DFT results

PW91 gives TaWMo2(110) in #225 (6.8 Å film) (remark: doubtful: it includes the strain energy of another functional's geometry) a surface energy of 3.07 J m⁻². DFT (PBE) gives the (001) surface of η-AuSn4 in Ccce (13.3 Å film) a surface energy of 0.44 J m⁻². DFT (r2SCAN) predicts that a (001) slab of lautite (CuAsS) in #62 (8.2 Å film) (remark: doubtful: it includes the strain energy of another functional's geometry) has a surface energy of 1.06 J m⁻². PBE+D3(BJ) predicts that Ba2Sn(010) in #62 (8.3 Å film) (remark: doubtful: it includes the strain energy of another functional's geometry) has a surface energy of 0.63 J m⁻². DFT (LDA) gives InGaN2(11-20) in #156 (10.1 Å film) (remark: doubtful: it includes the strain energy of another functional's geometry) a surface energy of 1.51 J m⁻². PET-OMat-S (machine-learned potential) predicts that LiAuO(100) in #139 (9.2 Å film) has a surface energy of 1.66 J m⁻². MS2 predicts that a (110) slab of aluminum antimonide (AlSb) (13.2 Å film) (remark: doubtful: it includes the strain energy of another functional's geometry) has a surface energy of 0.69 J m⁻². PBE+D3(BJ) predicts that Mg3SSeTe(100) in #44 (10.7 Å film) (remark: doubtful: it includes the strain energy of another functional's geometry) has a surface energy of 0.62 J m⁻². EAM (force field) predicts that the (010) surface of WMo in Cmmm (6.7 Å film) has a surface energy of 2.38 J m⁻². DFT (LDA) gives In2AlSb2As(11-20) in #156 (4.4 Å film) (remark: doubtful: it includes the strain energy of another functional's geometry) a surface energy of 0.50 J m⁻². DFT (r2SCAN) predicts that zinc blende magnesium selenide(110) in #216 (4.2 Å film) has a surface energy of 0.47 J m⁻². DFT (LDA) predicts that CoV2Se4(010) in #12 (8.3 Å film) (remark: doubtful: it includes the strain energy of another functional's geometry) has a surface energy of 1.03 J m⁻².